Formula & System & Functional & Remark & Peak cross-section of the O K-edge absorption (1st of 4 peaks) [Mb] & Peak cross-section of the O K-edge absorption (2nd of 4 peaks) [Mb] & Peak cross-section of the O K-edge absorption (3rd of 4 peaks) [Mb] & Peak cross-section of the O K-edge absorption (4th of 4 peaks) [Mb] \\
\hline
amorphous InGaZnO4 cooled from the melt at 3 K/ps & O atom (neighbours Zn at 1.96 Å (which has 4 O), In at 2.04 Å (4 O), In at 2.13 Å (6 O), Zn at 2.15 Å (3 O); 2.62 Å from the defect) at an O vacancy (charge 0; the missing O was bonded to 1 In, 1 Ga and 2 Zn; nearest metals Zn at 1.7 Å, Ga at 1.8 Å, Zn at 2.3 Å, In at 2.4 Å and Zn at 2.9 Å), 1 eV smearing, energy calibration from the experimental ZnO peak position & LAK with a full core hole on r2SCAN geometries & not checked against measurements; a learned potential made the glass & 0.97 & 0.78 & 0.52 & 0.36 \\